Calculated properties

HfNI (R-3m) was studied in r2SCAN+D4, where its static permittivity equals 10.8.